| Compound | System | Theory | Remark | Result |
|---|---|---|---|---|
| gas-phase reaction TiH(NEt2)3 → Ti(NEt2)2 + HNEt2 | - | PBE0-D3(BJ) | not checked against measurements | 298 K reaction enthalpy 227.9 kJ mol⁻¹; ΔS_rxn at 298 K and 1 bar 203 J/(mol K) |
| the gas-phase reaction Co(MeCp)(C2H4)2 + H2 → CoH(C2H4)2 + MeCpH | - | ωB97M-V//PBE0-D3(BJ) | not checked against measurements; unsure, as CCSD(T) disagrees; a ground state's spin is unsure | 298 K reaction enthalpy 135.4 kJ mol⁻¹; ΔG_rxn at 298 K and 1 bar 103 kJ mol⁻¹; ΔG_rxn at 500 K and 1 bar 82 kJ mol⁻¹; ΔG_rxn at 700 K and 1 bar 61 kJ mol⁻¹ |
| gas-phase reaction CF3C(O)CCOH → CF3C(O)CCO + H | - | PBE0-D3(BJ) | not checked against measurements | ΔHr(T = 298 K) 273.7 kJ mol⁻¹; ΔS_rxn (298 K, 1 bar) 127 J/(mol K) |
| vapor-phase ligand metathesis of MoI4 with AlH(CH3)2 giving MoHI3 and Al(CH3)2I | - | PBE0-D3(BJ)//ωB97X-D3(BJ) | not checked against measurements | ΔHr(T = 298 K) -29.7 kJ mol⁻¹ |
| the gas-phase reaction OCHCHCO → OCCHCO + H | - | optB88-vdW//PBE0-D3(BJ) | not checked against measurements | ΔHr(T = 298 K) 352.4 kJ mol⁻¹ |
| gas-phase reaction CHCCHCO → CHCCH + CO | - | CCSD(T)//PBE0-D3(BJ) | not checked against measurements | ΔHr(T = 298 K) 220.5 kJ mol⁻¹ |
| the gas-phase reaction CH3NCHC(CH2)OH → CH2NCHC(CH2)OH + H | - | r²SCAN-D4//PBE0-D3(BJ) | not checked against measurements | ΔHr(T = 298 K) 323.4 kJ mol⁻¹ |
| gas-phase reaction Sb(iPr)3 → SbH(iPr)2 + propene | - | ωB97M(2)//PBE0-D3(BJ) | not checked against measurements | 298 K reaction enthalpy 94.8 kJ mol⁻¹ |
| vapor-phase ligand metathesis of Hf(CH3O)4 with AlH3 giving HfH(CH3O)3 and AlH2(CH3O) | - | CCSD(T)//ωB97X-D3(BJ) | not checked against measurements | ΔHr(T = 298 K) 24.9 kJ mol⁻¹ |
| the gas-phase protolysis Rh(C2H4)2Cp + CH3OH → Rh(C2H4)2(CH3O) + CpH | - | PW6B95-D3(BJ)//ωB97X-D3(BJ) | the same calculation in ωB97M-V missed its lab check on transition metals' reaction enthalpies | ΔHr(T = 298 K) 166.8 kJ mol⁻¹ |
| the gas-phase reaction InH2(NEtMe) → InH2(NHMe) + C2H4 | - | ωB97M(2)//PBE0-D3(BJ) | not checked against measurements | 298 K reaction enthalpy 81.2 kJ mol⁻¹ |
| gas-phase reaction RuI3 → RuI2 + I | - | rev-vdW-DF2//PBE0-D3(BJ) | not checked against measurements; spin-orbit coupling is treated only roughly | ΔHr(T = 298 K) 218.5 kJ mol⁻¹ |
| gas-phase reaction WF6 + Si(OH)(NH2)3 → W(OSi(NH2)3)F5 + HF | second reactant: a molecular model of a silanol on nitride; surface modeled: silicon nitride | ωB97M-V//ωB97X-D3(BJ) | not checked against measurements | ΔHr(T = 298 K) -29.7 kJ mol⁻¹; ΔG_rxn (100 °C, 1 bar) -21.0 kJ mol⁻¹; ΔG_rxn (200 °C, 1 bar) -17.7 kJ mol⁻¹; ΔG_rxn (300 °C, 1 bar) -14.3 kJ mol⁻¹; ΔG_rxn (400 °C, 1 bar) -10.9 kJ mol⁻¹ |
| the gas-phase ligand exchange Sn(CH3)4 + AlH3 → SnH(CH3)3 + AlH2(CH3) | - | PW6B95-D3(BJ)//ωB97X-D3(BJ) | not checked against measurements | ΔHr(T = 298 K) -20.7 kJ mol⁻¹ |
| gas-phase oxidative addition of CH4 to Ru(CO)3 to form RuH(CH3)(CO)3 | - | CCSD(T)//ωB97X-D3(BJ) | the same calculation in ωB97M-V missed its lab check on transition metals' reaction enthalpies | ΔHr(T = 298 K) -61.3 kJ mol⁻¹ |
| gas-phase reaction Si(CH3)3(N(CH3)2) + Si(O)(OSiH3)2 → Si(CH3)3(OSi(OSiH3)2(N(CH3)2)) | second reactant: a molecular model of a silanone, which is an Si=O; surface modeled: silica | PW6B95-D3(BJ)//ωB97X-D3(BJ) | not checked against measurements | ΔHr(T = 298 K) -333.3 kJ mol⁻¹ |
| gas-phase reaction Hf(CH3O)(MeCp)2(CH3) + cyclo[NHSiH2NHSiH2] → Hf(cyclo[NSiH2NHSiH2])(CH3O)(MeCp)2 + CH4 | second reactant: a molecular model of a silazane ring of two Si; surface modeled: silicon nitride | ωB97M-V//ωB97X-D3(BJ) | not checked against measurements; a structure keeps a stray imaginary mode | ΔHr(T = 298 K) -126.3 kJ mol⁻¹; ΔG_rxn (100 °C, 1 bar) -109.1 kJ mol⁻¹; ΔG_rxn (200 °C, 1 bar) -103.5 kJ mol⁻¹; ΔG_rxn (300 °C, 1 bar) -97.7 kJ mol⁻¹; ΔG_rxn (400 °C, 1 bar) -91.7 kJ mol⁻¹ |
| the gas-phase reaction ZnH(OSiMe3) → Zn + SiMe3(OH) | - | ωB97M-V//PBE0-D3(BJ) | not checked against measurements | 298 K reaction enthalpy 48.5 kJ mol⁻¹; ΔG_rxn at 298 K and 1 bar 16 kJ mol⁻¹; ΔG_rxn at 500 K and 1 bar -7 kJ mol⁻¹; ΔG_rxn at 700 K and 1 bar -31 kJ mol⁻¹ |
| the gas-phase protolysis NbCl5 + N2H4 → Nb(NH2NH)Cl4 + HCl | - | PBE0-D3(BJ)//ωB97X-D3(BJ) | the same calculation in ωB97M-V missed its lab check on transition metals' reaction enthalpies | ΔHr(T = 298 K) -35.8 kJ mol⁻¹ |
| reaction of GaF3 with SiH2Cl2 to form Ga(SiHCl2)F2 and HF in the gas phase | - | ωB97M-V//ωB97X-D3(BJ) | not checked against measurements | ΔHr(T = 298 K) 46.1 kJ mol⁻¹; ΔG_rxn (100 °C, 1 bar) 48.4 kJ mol⁻¹; ΔG_rxn (200 °C, 1 bar) 49.8 kJ mol⁻¹; ΔG_rxn (300 °C, 1 bar) 51.1 kJ mol⁻¹; ΔG_rxn (400 °C, 1 bar) 52.5 kJ mol⁻¹ |
| the gas-phase reaction cyclo[C(CH3)CH2CH2CH2CH] → cyclo[C(CH3)CHCH2CHCH] + H2 | - | CCSD(T)//PBE0-D3(BJ) | not checked against measurements | ΔHr(T = 298 K) 102.3 kJ mol⁻¹ |
| gas-phase reaction SnEt4 + HF → SnEt3F + C2H6 | - | r²SCAN-D4//PBE0-D3(BJ) | not checked against measurements | 298 K reaction enthalpy -115.4 kJ mol⁻¹ |
| CuCl + CH3OH → Cu(CH3O) + HCl (gas-phase protonolysis) | - | PBE0-D3(BJ)//ωB97X-D3(BJ) | the same calculation in ωB97M-V missed its lab check on transition metals' reaction enthalpies | ΔHr(T = 298 K) 130.6 kJ mol⁻¹ |
| gas-phase reaction WHBr5 → WBr4 + HBr | - | ωB97M-V//PBE0-D3(BJ) | not checked against measurements; unsure, as CCSD(T) disagrees | 298 K reaction enthalpy -46.7 kJ mol⁻¹; ΔG_rxn at 298 K and 1 bar -88 kJ mol⁻¹; ΔG_rxn at 500 K and 1 bar -115 kJ mol⁻¹; ΔG_rxn at 700 K and 1 bar -141 kJ mol⁻¹ |
| gas-phase reaction CH3C(CH3)NC(CH3)O → CH3C(CH3)NCO + CH3 | - | CCSD(T)//PBE0-D3(BJ) | - | ΔHr(T = 298 K) 313.1 kJ mol⁻¹ |
| gas-phase reaction HN(CH3)2 + Si(NH2)(OSiH3)3 → NH3 + Si(OSiH3)3(N(CH3)2) | second reactant: a molecular model of an amino group on oxide; surface modeled: silicon oxynitride | PBE0-D3(BJ)//ωB97X-D3(BJ) | not checked against measurements | ΔHr(T = 298 K) -4.4 kJ mol⁻¹ |
| the gas-phase reaction Si(CH3)3(N(CH3)2) + SiF(OSiH3)3 → SiF(CH3)3 + Si(OSiH3)3(N(CH3)2) | second reactant: a molecular model of a fluoride; surface modeled: silica | PBE0-D3(BJ)//ωB97X-D3(BJ) | not checked against measurements | ΔHr(T = 298 K) -18.8 kJ mol⁻¹ |
| gas-phase reaction Li(hfac) + H2O → Li(OH) + Hhfac | hfac: hexafluoroacetylacetonato | ωB97M-V//PBE0-D3(BJ) | not checked against measurements | 298 K reaction enthalpy 180.1 kJ mol⁻¹; ΔG_rxn at 298 K and 1 bar 176 kJ mol⁻¹; ΔG_rxn at 500 K and 1 bar 173 kJ mol⁻¹; ΔG_rxn at 700 K and 1 bar 170 kJ mol⁻¹ |
| gas-phase silylation WH2Cp2 + SiH2Cl2 → WH(SiHCl2)Cp2 + H2 | - | ωB97M-V//ωB97X-D3(BJ) | not checked against measurements | ΔHr(T = 298 K) -63.6 kJ mol⁻¹; ΔG_rxn (100 °C, 1 bar) -45.3 kJ mol⁻¹; ΔG_rxn (200 °C, 1 bar) -40.2 kJ mol⁻¹; ΔG_rxn (300 °C, 1 bar) -35.3 kJ mol⁻¹; ΔG_rxn (400 °C, 1 bar) -30.5 kJ mol⁻¹ |
| gas-phase reaction Si(CH3)3(OH) → Si(CH2)(CH3)2 + H2O | - | ωB97M-V//PBE0-D3(BJ) | not checked against measurements | ΔHr(T = 298 K) 315.9 kJ mol⁻¹ |
| gas-phase ligand exchange Al(CH3CH(CH3)O)(CH3)2 + Si2H6 → AlH(CH3CH(CH3)O)(CH3) + CH3SiH2SiH3 | - | PBE0-D3(BJ)//ωB97X-D3(BJ) | not checked against measurements | ΔHr(T = 298 K) 4.6 kJ mol⁻¹ |
| gas-phase reaction Al(hfac)(CH3)2 → Al(hfac)(CH3) + CH3 | hfac: hexafluoroacetylacetonate | rev-vdW-DF2//PBE0-D3(BJ) | not checked against measurements | ΔHr(T = 298 K) 252.0 kJ mol⁻¹ |